DFT results

[rev-vdW-DF2] Zr(cyclo[CCHCHCHCH])CpCl2 adsorbed on Al-terminated D023-ZrAl3(110): longest Zr–Cl bond in the adsorbed species = 2.77 Å